With ωB97M-V//ωB97X-D3(BJ), we obtain for gaseous Sn(vinyl)4 (name: tetravinyltin) (remark: not checked against measurements) an IP_vert of 9.41 eV and a first adiabatic ionization energy of 8.58 eV.